Computed values

Formula, Symmetry, Case, Functional, Remark, Result
Ag3Cu, R-3m, -, EAM (force field), -, elastic constant C44 30.68 GPa; Poisson's ratio (Hill average) 0.358; longitudinal speed of sound in a polycrystal 4.048 km/s; transverse speed of sound in a polycrystal 1.901 km/s; elastic Debye temperature 253.7 K
GaIn3Sb3As, Pm, -, r²SCAN, -, calculated band gap 0.00 eV
ZrGe2Si3N8, Imm2, "neutral Ge-site vacancy (VGe), 28-atom supercell", PBEsol, "doubtful: the moment doesn't fit the electron count, so bands are partly filled on this k-mesh", calculated widest gap near the Fermi level 1.758 eV; calculated gap between filled and empty levels 0.000 eV
D03-ordered Fe3Al, -, "Ga at the Fe position (GaFe) (next to 8 Fe), x_Ga = 8.33%", MS-PBEl, -, density of states within about 0.4 eV of the Fermi level 0.805 states/eV per atom; spin polarisation near the Fermi level -45.61 %; net spin moment of the cell 24.86 μB; largest spin moment on one atom 2.557 μB
Ce4N2Se3, C2/c, -, SevenNet-0 (machine-learned potential), -, formation energy -1.77 eV per atom
Sc5C, R-3m, -, PBEsol, -, elastic constant C33 122.0 GPa; elastic constant C44 19.29 GPa; Poisson's ratio (Hill average) 0.291; longitudinal speed of sound in a polycrystal 5.856 km/s; transverse speed of sound in a polycrystal 3.179 km/s; elastic Debye temperature 384.8 K
Zr3Pd3Zn2Al, Amm2, "neutral Pd interstitial, 27-atom cell, from the pure elements", PET-OMAD-S (machine-learned potential), -, formation energy 1.22 eV
Hf3Ti2In, Cmmm, "(010) surface, 19.8 Å film", r²SCAN, -, mean distance to the nearest neighbour 2.973 Å; distance between the film's outermost nuclei 17.70 Å; shortest distance between two atoms 2.918 Å